{"compound": "Si0.5Ge0.5(100)-(2×1), with one H on each dimer atom, after replacing 0.8 H per nm² by Cl", "system": "1.23 nm² cell", "method": "r2SCAN+rVV10", "remark": "one random arrangement of the alloy", "mean Bader charge (added Cl bonded to 1 Si) [e]": -0.79, "mean Cl-Si bond length (added Cl bonded to 1 Si) [Å]": 2.079}
{"compound": "otherwise clean GaAs(111)A-2×2", "system": "reaction H* + H* → H2(g) (recombinative desorption) at two bonded surface atoms (Ga-H and As-H), 1.66 nm² cell", "method": "RPBE//r2SCAN+rVV10", "remark": "not checked against measurements", "reaction energy (to the separated products) [eV]": -0.45, "reaction energy (to the adsorbed products, before desorption) [eV]": -0.41, "desorption energy of the gaseous product [eV]": -0.04}
{"compound": "wurtzite-type GaN with scandium substituted on 50% of the cation sites", "system": "(0001) film at +1% biaxial strain, one quasi-random Ga24Sc24N48 cell, lowest unconstrained path found for polarization reversal in 48 formula units", "method": "r2SCAN+rVV10", "remark": "not checked against measurements", "switching barrier [meV per formula unit]": 53.2}
{"compound": "amorphous WO3 with 4.1 OH per nm² (a model of tungsten's native oxide)", "system": "reaction OH* + BuSH → SBu* + H2O (BuSH = butanethiol), 1.46 nm² cell", "method": "r2SCAN+rVV10", "remark": "this method missed its lab check on barriers; from a constrained structure, not a true saddle; one patch of a glass that a learned potential made", "activation barrier (from the adsorbed state) [eV]": 1.34, "transition-state energy (relative to the separated reactants) [eV]": 0.45}
{"compound": "MeOH adsorbed on Ge(100)-(2×1), with one Cl on each dimer atom", "system": "coverage 0.78 per nm², intact", "method": "RPBE-D3//r2SCAN+rVV10", "remark": "not checked against measurements", "adsorption energy (negative if bound) [eV]": -0.24}
{"compound": "α-N4Si3", "system": "Bi_Si, on the 6c site with 4 N neighbours at a mean 1.74 Å", "method": "DD-RSH-CAM", "remark": "spin-orbit coupling matters here, and is left out; this method missed its lab check", "transition level above valence band (+1/-1) [eV]": 2.94, "transition level below conduction band (+1/-1) [eV]": 4.31, "transition level above valence band (-1/-3) [eV]": 6.08, "transition level below conduction band (-1/-3) [eV]": 1.17}
{"compound": "gas-phase reaction Al(C2H5)2(dmap) → Al(C2H5)2 + dmap", "system": "dmap: 1-dimethylamino-2-propoxide", "method": "a collision-limit estimate on PBE0-D3(BJ) with Lindemann falloff", "remark": "not checked against measurements", "log10 of an upper bound on the rate constant in s⁻¹ (300 °C, in 100 Pa of N2)": -27.4}
{"compound": "rutile TiO2", "system": "(100) film clamped to the lattice of WO2, space group C2", "method": "r2SCAN+rVV10", "remark": "not checked against measurements; one mode may be slightly unstable", "strain energy relative to the stress-free cell [meV per formula unit]": 193.0, "mean in-plane stress (positive if tensile) [GPa]": -9.7, "strain imposed on the film's plane through the basal lattice constant (positive if tensile) [%]": 6.62, "strain imposed on the film's plane through lattice constant c (positive if tensile) [%]": -6.06}
{"compound": "clean (110) face of GeO2 in the rutile structure", "system": "surface O atom (bonded to 3 Ge; 1.2 Å below the surface's top heavy atom; one of 12 alike)", "method": "r2SCAN on r2SCAN+rVV10 geometries", "Bader charge of O (ground state) [e]": -1.24, "Bader charge of O (with the core hole, counting its charge) [e]": -0.77}
{"compound": "Ga2O3 with an amorphous structure", "system": "Ga atom (neighbours O at 1.87, 1.89 and 1.90 Å; H at 1.53 Å; nearest metal Ga at 3.04 Å; 1.53 Å from the defect) at interstitial H (charge -1; as H on metal; nearest metals Ga at 1.5 Å, Ga at 3.0 Å, Ga at 3.1 Å, Ga at 3.1 Å and Ga at 3.2 Å)", "method": "r2SCAN ΔSCF", "remark": "not checked against measurements; a learned potential made the glass; usually not the lowest form at this charge; without the cell's charged background, about 0.2 eV higher per unit of positive charge", "core-level Ga 2p binding-energy shift (relative to its element's mean in the defect-free film) [eV]": -0.41}
{"compound": "W(100) without adsorbates", "system": "one impact of a neutral 25 eV He atom, incident along the normal, on a line that passes 0.19 Å from W 1.5 Å below the top and 0.21 Å from W 4.7 Å below the top, slab at 0 K, at the moment of the greatest force on the projectile", "method": "PBEsol on r2SCAN geometries", "remark": "not checked against measurements; one trajectory, not a mean", "potential energy (relative to the slab at rest and the projectile far away) [eV]": 22.85}
{"compound": "TiN(100), bare before modification, with each of 1.4 N per nm² replaced by 2 O", "system": "0.71 nm² cell", "method": "r2SCAN+rVV10", "remark": "a rebuilt layer, which a real surface needn't reach; from a provisional projection", "mean ICOHP of the intact back bonds to N before the modification (surface Ti bonded to 1 O of the added atoms) [eV]": -3.42, "mean ICOHP of the intact back bonds to N after the modification (surface Ti bonded to 1 O of the added atoms) [eV]": -3.67}
{"compound": "free-standing (110) slab of polar orthorhombic (Pca21) HfO2 with 8 cation layers", "system": "polar axis c, with 1 × (O added as a peroxide) on each face per 36 Å² cell", "method": "r2SCAN+rVV10", "remark": "not checked against measurements", "mean bond length in cation layer 7 (counted from the face with the higher vacuum level) [Å]": 2.137, "mean bond length in cation layer 8 (counted from the face with the higher vacuum level) [Å]": 2.084}
{"compound": "uncovered (111) face of copper", "system": "Zn atom (bonded to 2 Cl, and to 3 Cu of the surface) of intact adsorbed ZnCl2, coverage 1.14 per nm²", "method": "PBEsol ΔSCF on r2SCAN+rVV10 geometries", "remark": "not checked against measurements; at best metastable, as a reacted form is lower", "core-level Zn 2p3/2 binding-energy shift (relative to Zn bonded to 2 Cl in gaseous ZnCl2, after adding the adsorbate-free surface's work function) [eV]": -4.17}
{"compound": "adsorbed CC(O)CCO on Mo(321)", "method": "rev-vdW-DF2", "remark": "this method missed its lab check", "formation energy (against CH4(g), H2O(g) and H2(g)) [eV]": 3.29}
{"compound": "gaseous Mo(CO)4(NMe3)⁻", "system": "doublet, anion of: tetracarbonyl(trimethylamine)molybdenum", "method": "ωB97X-D3(BJ)", "zero-point energy [eV]": 4.237}
{"compound": "C40 NbSi2", "space_group": "P6222", "system": "r2SCAN structure", "method": "LAK + Boltzmann transport with a constant mean free path", "remark": "not checked against measurements", "transverse orbital magnetoresistance Δρ/ρ (averaged over three axes, with field times mean free path at 100 T nm) [%]": 0.59, "transverse orbital magnetoresistance Δρ/ρ (averaged over three axes, with field times mean free path at 1000 T nm) [%]": 26, "longitudinal orbital magnetoresistance Δρ/ρ (averaged over three axes, with field times mean free path at 100 T nm) [%]": 0.45, "longitudinal orbital magnetoresistance Δρ/ρ (averaged over three axes, with field times mean free path at 1000 T nm) [%]": 18}
{"compound": "HfO4Zr", "space_group": "Pc", "system": "O_i-O_i pair, an ordered alloy, in its lowest form at each charge", "method": "HSE", "remark": "not checked against measurements", "lowest principal value of the elastic dipole (positive if it expands the crystal) (charge +2, Fermi level at the valence band top) [eV]": 12.9, "middle principal value of the elastic dipole (positive if it expands the crystal) (charge +2, Fermi level at the valence band top) [eV]": 23.3, "highest principal value of the elastic dipole (positive if it expands the crystal) (charge +2, Fermi level at the valence band top) [eV]": 35.3}
{"compound": "isolated neutral N–Au atom pair", "system": "lowest electronic state found", "method": "scalar-relativistic r2SCAN", "energy of the next electron configuration found above the lowest (1.1 Å apart) [eV]": 0.97}
{"compound": "gas-phase dissociative electron attachment e⁻ + AlMe2(NCO) → AlMe(NCO) + CH3⁻", "method": "ωB97M-V//ωB97X-D3(BJ)", "remark": "not checked against measurements", "thermochemical threshold energy at 0 K [eV]": 3.63}
{"compound": "alpha-Al2O3", "system": "Cr_Al, charge 0, spin 3/2, about C3 symmetry, nucleus: O with 3 Al at 1.85 to 1.99 Å and 1 Cr at 1.99 Å, 1.99 Å from the atom with the most spin, mean of 3 alike", "method": "PBEsol on HSE06 geometries", "isotropic ¹⁷O hyperfine coupling a [MHz]": 1.09, "axial ¹⁷O hyperfine coupling b (A∥ = a + 2b) [MHz]": 1.24, "quadrupole coupling eQVzz/h of ¹⁷O [MHz]": 2.34, "net spin on the atom (in its Voronoi cell) [electrons]": 0.021}
{"compound": "the reaction Ru(acac)2(CO)2* + O* → Ru(CH3C(O)CHC(CH2)O)(acac)(CO)2* + OH* on Ru(10-15)", "system": "acac: acetylacetonate", "method": "optB88-vdW//rev-vdW-DF2", "remark": "this method puts whole depositions too far uphill", "reaction energy (each species adsorbed separately) [eV]": -1.55}
{"compound": "loss of one F atom from adsorbed SiFI to the surface, forming SiI* and F*, on Si-terminated MoSi2(112) in the tetragonal phase", "method": "r2SCAN+rVV10//rev-vdW-DF2", "remark": "not checked against measurements; the surface itself rearranges", "reaction energy (each species adsorbed separately) [eV]": -0.34}
{"compound": "amorphous InGaZnO4 of low density (4.75 g/cm³)", "system": "Ga atom (bonded to 4 O; 2.86 Å from the defect) at interstitial H (charge -1; as a hydroxyl; nearest metals Ga at 2.5 Å, Zn at 2.5 Å, Ga at 2.9 Å, Zn at 2.9 Å and Zn at 3.2 Å)", "method": "r²SCAN", "remark": "not checked against measurements; a learned potential made the glass; metals trap two of the electrons, and in HSE06 such forms are almost never as stable as charge +1; includes a lasting rearrangement of the glass; without the cell's charged background, about 0.2 eV higher per unit of positive charge; with the core hole its sign may differ", "initial-state Ga 1s binding-energy shift (relative to its element's mean in the defect-free film) [eV]": -0.17, "initial-state Ga 1s binding-energy shift (relative to the same atom without the defect) [eV]": -0.32}